Task: estimate the r²SCAN result for Ge4 Sc1 Zr1 [Amm2].
Answer: dNN(Ge–Ge) 2.54 angstrom, Sc–Ge nearest-neighbor distance 2.78 angstrom and Zr–Ge nearest-neighbor distance 2.79 angstrom

Q: What does r2SCAN+rVV10 give for As2 Ba3 P2 Zn2 [C2/m]?
A: The dNN(As–As) is 2.46 angstrom, the Zn–P nearest-neighbor distance is 2.47 angstrom and the Ba–P nearest-neighbor distance is 3.15 angstrom.

Task: estimate the r²SCAN result for Pr2 S5 Th1 [Pnma].
Answer: Th–S nearest-neighbor distance 2.74 angstrom and Pr–S nearest-neighbor distance 2.91 angstrom

Q: What does r²SCAN give for Rh3 Sb4 Sr2 [Fmmm]?
A: The Rh–Sb nearest-neighbor distance is 2.62 angstrom and the Sr–Sb nearest-neighbor distance is 3.47 angstrom.

Task: estimate the r²SCAN result for Ba1 O2 Pt1 [Cmcm].
Answer: Pt–O nearest-neighbor distance 2.05 angstrom and Ba–O nearest-neighbor distance 2.67 angstrom

Q: What does r2SCAN+rVV10 give for C15H8BrNS2 [P-1]?
A: The C–H nearest-neighbor distance is 1.08 angstrom, the C–N nearest-neighbor distance is 1.31 angstrom, the dNN(C–C) is 1.38 angstrom, the C–S nearest-neighbor distance is 1.70 angstrom and the C–Br nearest-neighbor distance is 1.90 angstrom.

Task: estimate the r²SCAN result for B2 F8 Rb1 Tl1 [R-3m].
Answer: B–F nearest-neighbor distance 1.40 angstrom, Rb–F nearest-neighbor distance 2.88 angstrom and Tl–F nearest-neighbor distance 3.08 angstrom

Q: What does r2SCAN+U give for MnSc2TiO6 [P21/c]?
A: The Ti–O nearest-neighbor distance is 1.92 angstrom, the Mn–O nearest-neighbor distance is 2.04 angstrom and the Sc–O nearest-neighbor distance is 2.06 angstrom.

Q: What does r2SCAN+rVV10 give for C18H10Br2N2O4 [P21/c]?
A: The H–O nearest-neighbor distance is 1.02 angstrom, the C–H nearest-neighbor distance is 1.08 angstrom, the C–O nearest-neighbor distance is 1.23 angstrom, the C–N nearest-neighbor distance is 1.34 angstrom, the dNN(C–C) is 1.36 angstrom and the C–Br nearest-neighbor distance is 1.88 angstrom.

Q: What does r²SCAN give for Mn4 Nb2 Si5 [Ibam]?
A: The Mn–Si nearest-neighbor distance is 2.35 angstrom and the Nb–Si nearest-neighbor distance is 2.55 angstrom.

Task: estimate the r2SCAN+rVV10 result for As2 La4 S1 Te1 [Imma].
Answer: La–As nearest-neighbor distance 2.99 angstrom, La–S nearest-neighbor distance 3.09 angstrom and La–Te nearest-neighbor distance 3.19 angstrom

Task: estimate the r²SCAN result for Ag1 Ge2 La1 Ni1 [I-4m2].
Answer: Ag–Ge nearest-neighbor distance 2.52 angstrom, Ni–Ge nearest-neighbor distance 2.52 angstrom and La–Ge nearest-neighbor distance 3.30 angstrom